Simulation summary

We ran SG4 on a Na-for-Ta substitution (Na_Ta) in A15 AuTa3 (substituted fraction x = 1/24) and found that its DOS near EF (about ±0.4 eV) is 0.977 states/eV per atom.